Computed values

| Compound | Space group | Theory | Calculated electronic band gap [eV] |
|---|---|---|---|
| CdPb2Sb2 | R-3m | r²SCAN+rVV10 | 0.0 |